First-principles data

| crystal | space group | case | functional | remark | result |
|---|---|---|---|---|---|
| CmBr4 | P-1, #2 | - | HSE | - | calculated E_g (monolayer) 3.32 eV |
| In3GaO6 | R-3, #148 | V(O)^{0} center, 18f site at (0.02, 0.2, 0.4), O-rich conditions | r²SCAN | - | ΔE_f without atomic relaxation 4.67 eV; ΔM_tot 0.0 μB |
| Cu3Ga3Te4Se2 | C2, #5 | V(Se) center, Wyckoff position 2a (0, 0.25, 0) | r2SCAN+rVV10 with HSE06 band edges | further charges may be stable | unpaired electron count at charge 0 0.00; unpaired electron count at charge -1 1; unpaired electron count at charge -2 0.00 |
| P4ON6 | Pnnm, #58 | - | r2SCAN with HSE06 band edges | - | Fermi-level limit for hole doping measured upward from the top of the valence band 1.81 eV; n-type doping limit below the CBM 2.60 eV |
| K2MnF4 | I4/mmm, #139 | (001)-oriented surface, F-terminated, with K beneath, from the bulk band edges | HSE | - | electron affinity (EA) 0.09 eV |
| sodalite-type Mg4P6N12S | - | V(N) center, at the allowed chemical potentials that minimize its formation energy | r2SCAN with HSE06 band edges | - | formation energy for E_F in the middle of the band gap 2.90 eV |
| Y2MnCoSi2C | Cm, #8 | (100)-oriented surface, terminated by half a layer of Y, with Si beneath | r²SCAN | - | WF 3.49 eV |
| BaRh2Ge4S6 | Pbca, #61 | (100)-oriented surface, S-terminated, with Ge beneath | r²SCAN | - | calculated surface band gap 0.52 eV |